Computed values

We ran RPBE on diffusion of the Al self-interstitial along the Σ7 (321)[-111] symmetric tilt grain boundary in CsCl-type NiAl (remark: not checked against measurements; a path might leave an antisite behind; may depend on the cell's width; the defect's lowest form includes an antisite, and might come apart) and found that its excess migration barrier over bulk for the easiest direction is 0.61 eV and its migration barrier in the easiest direction minus the bulk's, plus the segregation energy is -3.02 eV.